DFT results

compound & space group & case & theory & remark & result \\
\hline
sinoite (disilicon dinitride oxide) & - & O$_\text{N}$ center, net magnetization 1 μB (q = 0), 0 μB (q = -1), metastable geometry for q = -1 & HSE06 hybrid DFT & one charge is never the lowest (negative U) & acceptor level (0/−) above E$_{v}$ 4.45 eV; acceptor level (0/−) below E$_{c}$ 2.14 eV \\
initially bare 4H-SiC(11-20), after adsorbing 1.9 Br per nm² & - & 1.07 nm² cell & HSE06//r²SCAN+rVV10 & r2SCAN+rVV10 missed its lab check on level shifts & valence band edge of the top half of the slab, referenced to the vacuum level -5.98 eV; lowest empty level of the top half of the slab, measured from vacuum -4.41 eV \\
amorphous In-Ga-Zn oxide (In:Ga:Zn = 2:3:1) & - & O atom (bonded to 2 Ga and 1 Zn; 2.94 Å from the defect) at interstitial H (charge -1; as a hydroxyl; nearest metals Ga at 2.3 Å, Zn at 2.5 Å, In at 2.6 Å, Ga at 3.1 Å and In at 3.1 Å) & r2SCAN meta-GGA & such values missed their lab check; a learned potential made the glass; metals trap two of the electrons, and in HSE06 such forms are almost never as stable as charge +1; includes a lasting rearrangement of the glass & ¹⁷O NMR quadrupolar coupling parameter C_Q -5.44 MHz; electric field gradient asymmetry parameter 0.84 \\
TiB2 & P6/mmm & Mn migration by the vacancy mechanism, on Ti's site, paired with a vacancy of Ti, rich limits set by the pure elements or spontaneous vacancies, ignoring other compounds & r2SCAN meta-GGA & this method missed its lab check; may not be converged with the cell's size; diffusion in real samples may be far faster & activation energy of diffusion with equilibrium vacancies, Ti-rich 10.67 eV; activation energy of diffusion with equilibrium vacancies, B-rich 7.31 eV \\
gaseous CrO2H(NMe2)⁺ & - & doublet, rearranged, cation of: (dimethylamido)hydridodioxochromium & ωB97X-D3(BJ) & - & Cr Hirshfeld charge 0.86 e; minimum Hirshfeld atomic charge q(O) -0.32 e; maximum Hirshfeld partial charge among the O atoms -0.23 e; Hirshfeld spin population on the Cr atom 1.92; lowest integrated spin density on a single O atom (Hirshfeld partitioning) -0.17; maximum Hirshfeld N$_{α}$ − N$_{β}$ on one O atom 0.02 \\
H-covered Ge(001)-2×1 & - & reaction GaCl3(g) + H* → GaCl2* + HCl(g) (exchange with a surface group; the two bonds swap partners) at a surface Sn atom next to Ge, 2.56 nm² cell & transition-state theory on rev-vdW-DF2//r²SCAN+rVV10 & not checked against measurements & log₁₀ of the rate of crossing the barrier from the gas, per free site, in s⁻¹, at p = 1 Torr and T = 300 °C 0.9; log₁₀ of the rate of crossing the barrier from the gas, per free site, in s⁻¹, at p = 1 Torr and T = 400 °C 1.1; log₁₀ of the rate of crossing the barrier from the gas, per free site, in s⁻¹, at p = 1 Torr and T = 500 °C 1.2; lg(k/s⁻¹), adsorbed state → TS, at 300 °C 5.7; lg(k/s⁻¹), adsorbed state → TS, at 400 °C 6.8; lg(k/s⁻¹), adsorbed state → TS, at 500 °C 7.7 \\
HfZrO4 & Pc & Ta on Hf's site next to a vacancy of O, polar orthorhombic phase, Hf and Zr in alternate (001) planes, charge -2, spin 1/2, on the O site with 1 Hf and 2 Zr at a mean 2.11 Å, about C1 symmetry, nucleus: Ta with 5 O at 2.04 to 2.38 Å and 1 Zr at 2.83 Å, part of the defect and with the most spin & PBEsol on HSE06 geometries & transition-metal guests' couplings missed their lab check; the orbital term is left out, and may be large; the isotropic part lacks core polarization & anisotropic hf constant b(¹⁸¹Ta) (defined by A∥ = a + 2b) 38.8 MHz \\
C adatom with one dangling bond and three Si back-bonds, positioned over a second-layer C, near the 4H-SiC/SiO$_{2}$ interface on the polar faces & - & 0.5 Å into the amorphous SiO2 from interface 1, the Si face, (0001), of 4H-SiC against SiO2, total charge 0, reaction: C• + HF → C-F + H & r2SCAN meta-GGA & one path at one site in one model; a route with other bond changes is lower; the released atom ends up bonded, not free; an end point may not be fully relaxed; more than one step, with one saddle converged; not checked against measurements & apparent activation energy relative to the separated neutral dangling bond and gas-phase HF 1.22 eV \\
the aqueous cleavage of the Si-N bond of Si(NH2)3-NH2 (a cluster model of silicon nitride) by acid hydrolysis with H3O⁺ & - & 6 further explicit waters, etchant at 1 mol/L, associative path & ωB97M-V/C-PCM//B3LYP-D4 & this method missed its lab check; the change with temperature is unreliable; ωB97M-V's Si-N barriers are far below those from measured etch rates & log10 of the per-bond transition state theory rate in s⁻¹ at 80 °C in 1 M etchant 8.6; log10 of the per-bond transition state theory rate in s⁻¹ at 160 °C in 1 M etchant 9.8 \\
Si-site Zn near the a-SiO$_{2}$/a-InGaZnO$_{4}$ interface & - & 4-coordinated site (all O) in amorphous SiO$_{2}$, 1.1 Å away from interface 1 & HSE06 hybrid DFT & one site in one model & total spin magnetization in charge state -2 0.00 μB; shortest bond distance from the Zn atom, to a neighbouring O, charge state -2 1.889 Å; q$_{IAO}$(Zn), charge state -2 1.53 e \\
Ga vacancy near the Al$_{2}$O$_{3}$/Ga-terminated GaAs(001) interface & - & 6.1 Å deep in GaAs, measured from interface 1 (upper cation-terminated (001) face of GaAs against Al$_{2}$O$_{3}$), 4 As neighbours & TASK & one site in one model; the defect moves or rebonds away from this site; not converged with the cell's size; a broken-symmetry spin state; the same calculation in HSE06 missed its lab check & U_eff (q = 0) -0.98 eV; U_eff (q = -1) 0.45 eV \\
In-Zn-O in the amorphous phase (In:Zn at. ratio 5:1) & - & In atom (bonded to 6 O at 2.11 to 2.27 Å), melt-quench model no. 7, without defects & HSE06 on r²SCAN geometries & such values missed their lab check, which had only other elements; a learned potential made the glass & ¹¹⁵In NMR quadrupolar coupling parameter C_Q 128 MHz \\